Calculated properties

When the (110) surface plane of CoTi4Zr (space group P4/mmm) (8.4-Å-thick slab) is calculated with DFT (PBEsol), the surface energy per unit area is 1.87 J/m².
When a 2D form of At2Br (space group C2) (number of layers: 1) is calculated with HSE06+D3(BJ), the ionization potential (IP) is 6.51 eV.
When the (110) surface plane of rocksalt DyS (7.8-Å-thick slab) is calculated with DFT (PBEsol) (remark: not the ground state), the largest atomic spin magnetic moment is 4.567 μ_B.
We ran r2SCAN meta-GGA on cobalt on the zirconium site in scheelite-type GeO4Zr (25% Co substitution) and found that its calculated largest energy gap near the Fermi level is 2.597 eV and its calculated E_LUMO − E_HOMO is 0.343 eV.
We ran HSE12 on the (001) surface plane of Ga6Mn5 (space group Immm) (17.7-Å-thick slab) and found that its calculated E_gap is 0.00 eV.
We ran r2SCAN meta-GGA on rhodium on the copper site in L12 AuCu3 (space group Pm-3m) (8.33% Rh substitution) and found that its DOS within ~0.4 eV of EF is 0.325 states/eV per atom.
When silicon on the phosphorus site in P12Ru4Th (space group Im-3) (1 in every 24 substituted) is calculated with r2SCAN meta-GGA, the unit-cell edge length a is 8.080 Å, the ⟨d⟩ from the doped site to its 4 NNs is 2.374 Å and the volume change per atom is 0.223 %.
When aluminum on the iron site in C2FeMgO6 (space group R-3) (1 in every 4 substituted) is calculated with AM05, the DOS within ~0.4 eV of EF is 0.305 states/eV per atom, the spin polarization near the Fermi level is -100 %, the net spin magnetic moment per cell is 11 μ_B and the largest atomic spin magnetic moment is 3.359 μ_B.
We ran PBEsol+D3(BJ) on a neutral P-on-In antisite in InAl3PAs3 (space group Pmm2) (32-atom cell) and found that its calculated largest energy gap near the Fermi level is 0.225 eV.
We ran PET-OMat-S (machine-learned potential) on scandium on the calcium site in CaMgSb (space group I4/mmm) (1 in every 18 substituted) and found that its substitution energy is 0.47 eV.
We ran vdW-DF2 on a neutral Ra vacancy in Ra2ZnBi2 (space group C2/c) (30-atom cell, from the pure elements) (remark: doubtful: it includes the strain energy of another functional's geometry) and found that its formation energy E_f is 2.48 eV.
We ran HSE06 hybrid DFT on the (100) surface plane of AlAsIn2N2 (space group Imm2) (5.5-Å-thick slab) and found that its calculated smallest direct gap is 1.554 eV.
We ran r2SCAN meta-GGA on the (100) surface of Pd5Au7 (space group C2/m) (19.3 Å film) and found that its work function is 5.18 eV.
We ran DFT-LDA on a neutral germanium vacancy (site 5 of 9) in Ge9Si2Sn (space group Cm) (36-atom supercell, elemental reference states) (remark: doubtful: it includes the strain energy of another functional's geometry) and found that its formation energy E_f is 2.92 eV.
We ran r2SCAN+D3(BJ) on a 2D form of B2C8CuN8 (space group C2/m) (number of layers: 1) and found that its magnetic moment is 0.05 μ_B/atom.
We ran SevenNet-l3i5 (machine-learned potential) on Ba2Ta5Nb3O12 (space group Fmmm) and found that its bulk elastic modulus is 171 GPa.
When the (101) surface plane of Ba5O4 (space group I4/m) (9.3-Å-thick slab) is calculated with r2SCAN meta-GGA, the surface energy per unit area is 0.33 J/m².
We ran r2SCAN meta-GGA on tin on the lead site (next to 6 S) in Pb4S3Se (space group R-3m) (1 in every 16 substituted) (remark: doubtful: the cells may differ in a second way, such as a distortion that only some of them made, so their differences needn't come from the stated change) and found that its unit-cell edge length a is 4.259 Å, its c-axis length is 41.76 Å, its ⟨d⟩ from the doped site to its 6 NNs is 2.960 Å and its volume change per atom is -0.003 %.
When a neutral oxygen vacancy (next to 1 Cr and 2 Pd) in a sheet of CrO6Pd2 (simulation box of 27 atoms) is calculated with TASK (remark: doubtful: the run may have ended in a false, metastable or unconverged electronic or spin state), the ionization potential (IP) is 7.32 eV.
When BCsH4 (space group F-43m) is calculated with GW (G0W0 from r2SCAN), the calculated smallest direct gap is 8.781 eV.
We ran r2SCAN+D3(BJ) on a 2D form of MoS3SeTa (space group Cm) (number of layers: 1) and found that its average nearest-neighbour interatomic distance is 2.446 Å, its thickness excluding van der Waals radii is 3.245 Å, its unit-cell edge length a is 3.299 Å and its b is 5.709 Å.
We ran r2SCAN+D3(BJ) on In substituting for Sn (site 2 of 4) in Sn4S7Te (space group Pm) (12.5% In) (remark: doubtful: the average over energy may be far from the value at the Fermi level itself, and can even change the other way) and found that its DOS within ~0.4 eV of EF is 0.389 states/eV per atom.
When Ti substituting for V in GaVO4 (space group Cmcm) (1 in 6) is calculated with r2SCAN+D3(BJ)-ATM, the net spin magnetic moment per cell is 1 μ_B and the largest atomic spin magnetic moment is 0.280 μ_B.
We ran HISS on the (101) surface plane of Cu6Pt (space group I4/mmm) (8.0-Å-thick slab) and found that its work function is 4.47 eV.
When the (100) surface plane of In2Ir2Sr (space group P4/nmm) (9.0-Å-thick slab) is calculated with r2SCAN meta-GGA, the DOS within ~0.2 eV of EF is 0.601 states/eV per atom.
We ran DFT (PBEsol) on the (100) surface plane of SrTe2 (space group I4/mcm) (13.8-Å-thick slab) and found that its EA is 3.73 eV.
When the (100) surface of BeCdSe2 (space group Pmn21) (11.7 Å film) is calculated with HISS, the calculated E_gap is 3.37 eV.
When zinc on the palladium site in delta-Al3Pd2 (1 in every 18 substituted) is calculated with mBEEF (remark: doubtful: it includes the strain energy of another functional's geometry), the substitution energy is 2.11 eV.
When Cr2CoGaO6 (space group R3) is calculated with HSE03, the calculated largest energy gap near the Fermi level is 3.064 eV, the calculated E_LUMO − E_HOMO is 3.064 eV and the largest atomic spin magnetic moment is 2.883 μ_B.
When sulfur on the oxygen site (4-fold site) in BaCa2MgO8Si2 (space group P-3) (4.17% S substitution) is calculated with r2SCAN meta-GGA, the calculated largest energy gap near the Fermi level is 5.337 eV and the calculated E_LUMO − E_HOMO is 5.337 eV.
When the (100) surface plane of AlLaZn3 (space group I4mm) (8.6-Å-thick slab) is calculated with DFT (PBEsol), the DOS within ~0.2 eV of EF is 0.605 states/eV per atom.
When LiCu3ZrSe4 (space group P-43m) is calculated with DFT (PBEsol), the volume is 21.0 Å3/atom.